Simulation summary

formula; symmetry; system; theory; computed band gap [eV]
BaCa3Zn4Ge4; C2/m; -2.4% uniaxial strain along [001]; LDA; 0.00
CaYTeSe; Cm; -; HSE06; 0.00
ScTl2InCl6; R3; -3% uniaxial strain along [1-100]; LC-ωPBE; 8.40
VNbSiGe; Pmm2; on the lattice of TiNbSiGe; HSE06; 0.00
Tl3In2Cl2Br3; Cm; +2.4% biaxial strain in the (001) plane, other dimensions held; PBEsol; 1.59
LiScSeTe; P3m1; -; DD-PBE0; 1.72
Mg2Au4Se5S3; P1; -; LDA; 0.41
AlB3N4; P-43m; -1.5% uniaxial strain along [110]; GLLB-SC; 5.70